Computed values

Calculations on the water-induced splitting of the Si–N linkage of Si(NH<sub>2</sub>)<sub>2</sub>F-NHSiH<sub>3</sub> (a molecular model of silicon nitride) in aqueous media (2 further explicit waters, in pure water, associative path) with ωB97M-V/C-PCM//B3LYP-D4 (remark: this method missed its lab check) yield a G(reactant complex) − G(separated reactants) at 25 °C of 19.6 kJ/mol, a Gibbs free energy of the first transition state (Si-O bond formation) relative to the separated reactants at 25 °C of 41.0 kJ/mol, a Gibbs free energy of the first intermediate (adduct) relative to the separated reactants at 25 °C of 40.5 kJ/mol, a G<sub>rel</sub> of the 2nd TS (3 H transfers, T = 25 °C, zero at isolated reactants) of 69.2 kJ/mol, a Gibbs free energy change from the separated reactants to the second intermediate, an adduct, at 25 °C of -23.8 kJ/mol and an Int3 adduct free energy vs. free reactants (25 °C) of 40.6 kJ/mol.
With ωB97M-V/SMD//B3LYP-D4, we obtain for the aqueous cleavage of the Si-Cl bond of SiH3-Cl by OH⁻ (3 further explicit waters, etchant at 1 mol/L, direct path with no adduct) (remark: this method missed its lab check) a G(reactant complex) − G(separated reactants) at 25 °C of 33.0 kJ/mol and a relative free energy of the product complex (PC) at 25 °C, with the sum of the isolated reactants set to zero of -91.0 kJ/mol.
With ωB97M-V/C-PCM//B3LYP-D4, we obtain for the Ge-O hydrolysis step in acidic wet etching of GeO<sub>2</sub> (modeled by the GeCl(OH)<sub>2</sub>-OGeH<sub>3</sub> cluster) with aqueous H<sub>3</sub>O⁺ (3 further explicit waters, etchant at 1 mol/L, associative path) (remark: this method missed its lab check) a G(reactant complex) − G(separated reactants) at 25 °C of 38.3 kJ/mol, a ΔG at 25 °C from the separated reactants to the first transition state (Ge–O bond formation with hydrogen transfer) of 44.3 kJ/mol, a Gibbs free energy of the first intermediate (adduct) relative to the separated reactants at 25 °C of 44.0 kJ/mol, a free energy of the hydrogen-transfer transition state TS2 with respect to the isolated reactants at 25 °C of 40.9 kJ/mol, a Gibbs free energy change from the separated reactants to the second intermediate, an adduct, at 25 °C of 44.4 kJ/mol and a ΔG‡ for Ge-O bond cleavage via TS3 measured from the separated reactants at 25 °C of 59.8 kJ/mol.
Calculations on the aqueous reaction Si(NH<sub>2</sub>)<sub>2</sub>NH(SiH<sub>2</sub>NH) (ring cluster model of silicon nitride) + H<sub>3</sub>O⁺ with acid hydrolysis of the Si–N bond at Si(NH<sub>2</sub>)<sub>2</sub>-NH (3 further explicit waters, etchant at 1 mol/L, associative path) with r²SCAN-D4/SMD//B3LYP-D4 (remark: this method missed its lab check) yield a G(reactant complex) − G(separated reactants) at 25 °C of -13.4 kJ/mol, a Gibbs free energy of the first transition state (Si-O bond formation) relative to the separated reactants at 25 °C of 1.9 kJ/mol, a Gibbs free energy of the first intermediate (adduct) relative to the separated reactants at 25 °C of -20.1 kJ/mol, a Gibbs free energy change from the separated reactants to the second intermediate, an adduct, at 25 °C of -22.3 kJ/mol, an Int3 adduct free energy vs. free reactants (25 °C) of -70.6 kJ/mol and a ΔG‡ of TS4 measured from the separated reactants at 25 °C (step with 2 H transfers) of -60.0 kJ/mol.
With PBE0-D3(BJ)/SMD//B3LYP-D4, we obtain for neutral Si–O bond hydrolysis in SiF<sub>3</sub>–OSi(OH)<sub>3</sub> (SiO<sub>2</sub> cluster model) in water (3 further explicit waters, in pure water, associative path) (remark: this method missed its lab check) a G(reactant complex) − G(separated reactants) at 25 °C of 6.0 kJ/mol, a Gibbs free energy of the first transition state (Si-O bond formation) relative to the separated reactants at 25 °C of 19.4 kJ/mol, a Gibbs free energy of the first intermediate (adduct) relative to the separated reactants at 25 °C of 5.2 kJ/mol, a Gibbs free energy change from the separated reactants to the second intermediate, an adduct, at 25 °C of 3.1 kJ/mol, a Gibbs energy ΔG of transition state 3 (hydrogen transfer step) with respect to infinitely separated reactants at 25 °C of 26.9 kJ/mol and an Int3 adduct free energy vs. free reactants (25 °C) of 27.1 kJ/mol.
Calculations on the solution-phase oxidation by HO<sub>2</sub>⁻ of the Si–Si linkage in Si(OH)<sub>3</sub>–SiH<sub>3</sub> (a cluster mimicking silicon, with water as solvent) (6 further explicit waters, etchant at 1 mol/L, multistep oxidation) with r²SCAN-D4/SMD//B3LYP-D4 (remark: this method missed its lab check) yield a G(reactant complex) − G(separated reactants) at 25 °C of -16.2 kJ/mol, a Gibbs free energy of the first transition state (Si-O bond formation) relative to the separated reactants at 25 °C of 17.4 kJ/mol, a G(adduct intermediate) − G(separated reactants) at 25 °C of 0.6 kJ/mol, a relative Gibbs energy of TS2 at 25 °C (forming Si-O, breaking Si-Si and O-O, transferring H, separated reactants = 0) of -5.1 kJ/mol and a relative free energy of the product complex (PC) at 25 °C, with the sum of the isolated reactants set to zero of -550.2 kJ/mol.
With ωB97M-V/SMD//B3LYP-D4, we obtain for the aqueous cleavage of the Si-N bond of Si(NH2)3-N(SiH3)2 (a cluster model of silicon nitride) by NH2O⁻ (3 further explicit waters, etchant at 1 mol/L, associative path) (remark: this method missed its lab check) a G(reactant complex) − G(separated reactants) at 25 °C of 21.7 kJ/mol, a Gibbs free energy of the first transition state (Si-O bond formation) relative to the separated reactants at 25 °C of 91.0 kJ/mol, a G(adduct intermediate) − G(separated reactants) at 25 °C of 30.9 kJ/mol, a free energy of the second transition state (Si–N bond breaking) relative to the isolated reactants at 25 °C of 56.8 kJ/mol and a relative free energy of the product complex (PC) at 25 °C, with the sum of the isolated reactants set to zero of -2.2 kJ/mol.
Calculations on the aqueous cleavage of the Si-O bond of Si(OSiH3)2(NH2)-OSiH3 (a cluster model of silicon oxynitride) by HF2⁻ (3 further explicit waters, etchant at 1 mol/L, associative path) with ωB97M-V/C-PCM//B3LYP-D4 (remark: this method missed its lab check) yield a G(reactant complex) − G(separated reactants) at 25 °C of 56.7 kJ/mol, a Gibbs free energy of the first intermediate (adduct) relative to the separated reactants at 25 °C of -9.4 kJ/mol, a G<sub>rel</sub>(TS2) at 25 °C (Si–F bond making, isolated reactants = 0) of 18.3 kJ/mol, a Gibbs free energy change from the separated reactants to the second intermediate, an adduct, at 25 °C of -36.3 kJ/mol, a ΔG‡ for Si-O bond cleavage via TS3 measured from the separated reactants at 25 °C of 37.6 kJ/mol and a relative free energy of the product complex (PC) at 25 °C, with the sum of the isolated reactants set to zero of -5.6 kJ/mol.
Calculations on Ga–O bond scission in aqueous Ga(OH)<sub>2</sub>(H<sub>2</sub>O)-OGa(OH)<sub>2</sub>(H<sub>2</sub>O), a molecular model of Ga<sub>2</sub>O<sub>3</sub>, by H2O with the aid of NH<sub>3</sub> (3 further explicit waters, etchant at 1 mol/L, hydrolysis) with LC-ωPBE-D3(BJ)/SMD//B3LYP-D4 (remark: this method missed its lab check; includes the metal's uptake of water; the metal may hold too few waters; forms with a further bridge, which can be much lower, were left out) yield a G(reactant complex) − G(separated reactants) at 25 °C of -24.7 kJ/mol, a Gibbs free energy of activation for Ga–O bond cleavage at 25 °C relative to the separated reactants of 9.3 kJ/mol and a relative free energy of the product complex (PC) at 25 °C, with the sum of the isolated reactants set to zero of -13.3 kJ/mol.
With DLPNO-CCSD(T)/CBS//B3LYP-D4 plus ωB97M-V/SMD solvation, we obtain for the silicon nitride wet-etch step in which aqueous H<sub>3</sub>O⁺ breaks the Si-N bond of the model cluster Si(OH)<sub>3</sub>-NHSiH<sub>3</sub> by acid hydrolysis (3 further explicit waters, etchant at 1 mol/L, associative path) (remark: this method missed its lab check) a G(reactant complex) − G(separated reactants) at 25 °C of 26.4 kJ/mol, a Gibbs free energy of the first transition state (Si-O bond formation) relative to the separated reactants at 25 °C of 37.9 kJ/mol, a Gibbs free energy of the first intermediate (adduct) relative to the separated reactants at 25 °C of 22.3 kJ/mol, a Gibbs free energy change from the separated reactants to the second intermediate, an adduct, at 25 °C of 39.7 kJ/mol, a ΔG‡ for Si-N bond cleavage via TS3 measured from the separated reactants at 25 °C of 48.2 kJ/mol and a relative free energy of the product complex (PC) at 25 °C, with the sum of the isolated reactants set to zero of -28.2 kJ/mol.
With PBE0-D3(BJ)/SMD//B3LYP-D4, we obtain for the W–O bond-breaking reaction of the WO<sub>3</sub> model cluster WO<sub>2</sub>(OH)-OWO<sub>2</sub>OH with HO<sub>2</sub>⁻ (O–O bond retained) in water (3 further explicit waters, etchant at 1 mol/L, a path on which the metal first binds the new group) (remark: this method missed its lab check; includes the metal's uptake of water; the metal may hold too few waters; forms with a further bridge, which can be much lower, were left out) a G(reactant complex) − G(separated reactants) at 25 °C of -104.0 kJ/mol, a ΔG for forming the first intermediate, with the bond unbroken and a new non-water ligand on the metal, from the separate reactants at 25 °C of -90.7 kJ/mol, a G(INT2) − G(separated reactants) at 25 °C (bond intact, new non-aqua ligand on the metal) of -88.3 kJ/mol and a relative free energy of the product complex (PC) at 25 °C, with the sum of the isolated reactants set to zero of -75.8 kJ/mol.
Calculations on neutral In–O bond hydrolysis in InF<sub>2</sub>(H<sub>2</sub>O)–OIn(OH)<sub>2</sub>(H<sub>2</sub>O) (In<sub>2</sub>O<sub>3</sub> cluster model) in water (3 further explicit waters, in pure water, hydrolysis) with LC-ωPBE-D3(BJ)/SMD//B3LYP-D4 (remark: this method missed its lab check; includes the metal's uptake of water; the metal may hold too few waters; forms with a further bridge, which can be much lower, were left out) yield a G(reactant complex) − G(separated reactants) at 25 °C of -51.1 kJ/mol, a Gibbs free energy of activation for In–O bond cleavage at 25 °C relative to the separated reactants of -2.7 kJ/mol and a relative free energy of the product complex (PC) at 25 °C, with the sum of the isolated reactants set to zero of -30.0 kJ/mol.
With ωB97M-V/SMD//B3LYP-D4, we obtain for the wet-etch step in which H<sub>2</sub>SO<sub>4</sub> in water breaks the Si-O bond of the SiO<sub>2</sub> cluster model Si(OH)<sub>2</sub>F-OSiH<sub>3</sub> (3 further explicit waters, etchant at 1 mol/L, its parts already together, associative path) (remark: this method missed its lab check) a G(reactant complex) − G(separated reactants) at 25 °C of 23.9 kJ/mol, a Gibbs free energy of the first transition state (Si-O bond formation) relative to the separated reactants at 25 °C of 41.9 kJ/mol, a Gibbs free energy of the first intermediate (adduct) relative to the separated reactants at 25 °C of 39.4 kJ/mol, a free energy of the hydrogen-transfer transition state TS2 with respect to the isolated reactants at 25 °C of 71.1 kJ/mol, a Gibbs free energy change from the separated reactants to the second intermediate, an adduct, at 25 °C of 66.9 kJ/mol and a ΔG‡ for Si-O bond cleavage via TS3 measured from the separated reactants at 25 °C of 68.4 kJ/mol.
Calculations on aqueous Ge-Si scission with HF<sub>2</sub>⁻ as the etching species (Ge(GeH<sub>3</sub>)(SiH<sub>3</sub>)(OH)-SiH<sub>3</sub> cluster for SiGe) (3 further explicit waters, etchant at 1 mol/L, direct path with no adduct) with r²SCAN-D4/SMD//B3LYP-D4 (remark: this method missed its lab check) yield a G(reactant complex) − G(separated reactants) at 25 °C of 14.8 kJ/mol, a ΔG(INT) relative to isolated reactants (bond cleaved, new group on central atom, T = 25 °C) of 131.8 kJ/mol, a G<sub>rel</sub> of the 2nd TS (3 H transfers, T = 25 °C, zero at isolated reactants) of 125.7 kJ/mol and a relative free energy of the product complex (PC) at 25 °C, with the sum of the isolated reactants set to zero of -2.6 kJ/mol.
With ωB97M-V/C-PCM//B3LYP-D4, we obtain for the breaking of the Ge-H bond by aqueous HF<sub>2</sub>⁻ in germanium modeled as the cluster Ge(GeH<sub>3</sub>)F<sub>2</sub>-H (3 further explicit waters, etchant at 1 mol/L, associative path) (remark: this method missed its lab check) a G(reactant complex) − G(separated reactants) at 25 °C of 15.0 kJ/mol, a Gibbs free energy of the first intermediate (adduct) relative to the separated reactants at 25 °C of 8.6 kJ/mol, a Gibbs free energy change from the separated reactants to the second intermediate, an adduct, at 25 °C of 62.7 kJ/mol, a Gibbs energy of the third transition state relative to the separated reactants (Ge-H breaks and H transfer, 25 °C) of 100.3 kJ/mol and a relative free energy of the product complex (PC) at 25 °C, with the sum of the isolated reactants set to zero of -38.2 kJ/mol.
Calculations on the Hf(OH)<sub>3</sub>-NHHf(OH)<sub>3</sub> + H2O reaction (aq, Hf–N cleavage, cluster model of oxidized Hf nitride surface) (3 further explicit waters, in pure water, hydrolysis) with PBE0-D3(BJ)/SMD//B3LYP-D4 (remark: this method missed its lab check; includes the metal's uptake of water; the metal may hold too few waters; forms with a further bridge, which can be much lower, were left out) yield a G(reactant complex) − G(separated reactants) at 25 °C of -128.0 kJ/mol, a Gibbs free energy of activation for Hf–N bond cleavage at 25 °C relative to the separated reactants of -82.1 kJ/mol and a relative free energy of the product complex (PC) at 25 °C, with the sum of the isolated reactants set to zero of -176.6 kJ/mol.
Calculations on Si-N bond breaking by H2O (H<sub>3</sub>PO<sub>4</sub>-assisted, aqueous, Si3N4 cluster model Si(OH)<sub>2</sub>F-NHSiH<sub>3</sub>) (3 further explicit waters, etchant at 1 mol/L, associative path) with LC-ωPBE-D3(BJ)/SMD//B3LYP-D4 (remark: this method missed its lab check) yield a G(reactant complex) − G(separated reactants) at 25 °C of 27.1 kJ/mol, a Gibbs free energy of the first transition state (Si-O bond formation) relative to the separated reactants at 25 °C of 38.9 kJ/mol, a Gibbs free energy of the first intermediate (adduct) relative to the separated reactants at 25 °C of 36.9 kJ/mol, a free energy of the hydrogen-transfer transition state TS2 with respect to the isolated reactants at 25 °C of 37.5 kJ/mol, a Gibbs free energy change from the separated reactants to the second intermediate, an adduct, at 25 °C of 32.3 kJ/mol and an Int3 adduct free energy vs. free reactants (25 °C) of 3.8 kJ/mol.
With ωB97M-V/C-PCM//B3LYP-D4, we obtain for the aqueous cleavage of the Si-O bond of Si(CH3)2-O in the ring Si(CH3)2O(SiH2O)2 (a cluster model of a low-k organosilicate) by water (helped by H3PO4) (3 further explicit waters, etchant at 1 mol/L, direct path with no adduct) (remark: this method missed its lab check) a G(reactant complex) − G(separated reactants) at 25 °C of 31.6 kJ/mol, a ΔG(separated reactants → TS, 25 °C) for concerted Si–O bond formation and cleavage with 2 H transfers of 99.1 kJ/mol and a relative free energy of the product complex (PC) at 25 °C, with the sum of the isolated reactants set to zero of 25.1 kJ/mol.
Calculations on the aqueous cleavage of the Si-N bond of Si(OSiH3)(NH2)2-NHSiH3 (a cluster model of silicon oxynitride) by F⁻ (3 further explicit waters, etchant at 1 mol/L, associative path) with PBE0-D3(BJ)/SMD//B3LYP-D4 (remark: this method missed its lab check) yield a G(reactant complex) − G(separated reactants) at 25 °C of 21.0 kJ/mol, a Gibbs free energy of the first transition state (Si-F bond formation) relative to the separated reactants at 25 °C of 54.2 kJ/mol, a Gibbs free energy of the first intermediate (adduct) relative to the separated reactants at 25 °C of 28.7 kJ/mol, a Gibbs free energy change from the separated reactants to the second intermediate, an adduct, at 25 °C of 70.5 kJ/mol, a ΔG‡ for Si-N bond cleavage via TS3 measured from the separated reactants at 25 °C of 78.1 kJ/mol and a relative free energy of the product complex (PC) at 25 °C, with the sum of the isolated reactants set to zero of 12.4 kJ/mol.
Calculations on aqueous-phase scission of the silicon–oxygen bond in Si(OSiH<sub>3</sub>)(OH)<sub>2</sub>-OH (a molecular model for SiO<sub>2</sub>) by the F⁻ ion (3 further explicit waters, etchant at 1 mol/L, associative path) with LC-ωPBE-D3(BJ)/SMD//B3LYP-D4 (remark: this method missed its lab check) yield a G(reactant complex) − G(separated reactants) at 25 °C of 12.9 kJ/mol, a Gibbs free energy of the first transition state (Si-F bond formation) relative to the separated reactants at 25 °C of 55.4 kJ/mol, a G(adduct intermediate) − G(separated reactants) at 25 °C of 33.2 kJ/mol, a Gibbs free energy ΔG at 25 °C of the second transition state, involving cleavage of the Si–O bond and 2 hydrogen transfers, referenced to infinitely separated reactants of 87.4 kJ/mol and a relative free energy of the product complex (PC) at 25 °C, with the sum of the isolated reactants set to zero of 32.9 kJ/mol.
With ωB97M-V/C-PCM//B3LYP-D4, we obtain for Si–Si bond hydrolysis by liquid water at the (100)-like SiHF-Si edge site of the H-terminated Si10 cage cluster (3 further explicit waters, in pure water, associative path) (remark: this method missed its lab check) a G(reactant complex) − G(separated reactants) at 25 °C of 27.0 kJ/mol, a ΔG(separated reactants → TS1) for Si-O formation with 2 H transfers at 25 °C of 76.8 kJ/mol, a Gibbs free energy of the first intermediate (adduct) relative to the separated reactants at 25 °C of 70.4 kJ/mol, a free energy of the second transition state (Si–Si bond breaking) with respect to the isolated reactants at 25 °C of 87.0 kJ/mol, a relative Gibbs energy ΔG of INT2 (bond cleaved, incoming group bound to the central atom, 25 °C, separated reactants as zero) of 78.3 kJ/mol and a ΔG(separated reactants → TS3) at 25 °C with 2 H transfers in TS3 of 83.8 kJ/mol.
With LC-ωPBE-D3(BJ)/SMD//B3LYP-D4, we obtain for neutral Ge–Si bond hydrolysis in GeF<sub>3</sub>–SiH<sub>3</sub> (SiGe cluster model) in water (3 further explicit waters, in pure water, associative path) (remark: this method missed its lab check) a G(reactant complex) − G(separated reactants) at 25 °C of 15.9 kJ/mol, a G(adduct intermediate) − G(separated reactants) at 25 °C of 10.5 kJ/mol, a Gibbs free energy ΔG at 25 °C of the second transition state, involving cleavage of the Ge–Si bond and 2 hydrogen transfers, referenced to infinitely separated reactants of 187.4 kJ/mol and a relative free energy of the product complex (PC) at 25 °C, with the sum of the isolated reactants set to zero of -1.9 kJ/mol.
Calculations on the aqueous cleavage of the Si-Si bond of SiH2-SiH2 in the ring SiH2(SiH2)5 (a cluster model of amorphous silicon) by water (3 further explicit waters, in pure water, associative path) with ωB97M-V/C-PCM//B3LYP-D4 (remark: this method missed its lab check) yield a G(reactant complex) − G(separated reactants) at 25 °C of 28.7 kJ/mol, a Gibbs free energy of the first intermediate (adduct) relative to the separated reactants at 25 °C of 126.6 kJ/mol, a free energy of the second transition state (Si–Si bond breaking) with respect to the isolated reactants at 25 °C of 144.6 kJ/mol, a relative Gibbs energy ΔG of INT2 (bond cleaved, incoming group bound to the central atom, 25 °C, separated reactants as zero) of 123.4 kJ/mol and a relative free energy of the product complex (PC) at 25 °C, with the sum of the isolated reactants set to zero of -36.0 kJ/mol.
With DLPNO-CCSD(T)/CBS//B3LYP-D4 plus ωB97M-V/SMD solvation, we obtain for silicon–chlorine bond scission in SiH<sub>3</sub>-Cl on reaction with HF<sub>2</sub>⁻ under aqueous conditions (3 further explicit waters, etchant at 1 mol/L, associative path) (remark: this method missed its lab check) a G(reactant complex) − G(separated reactants) at 25 °C of 10.0 kJ/mol, a G(adduct intermediate) − G(separated reactants) at 25 °C of -19.1 kJ/mol and a relative free energy of the product complex (PC) at 25 °C, with the sum of the isolated reactants set to zero of -29.6 kJ/mol.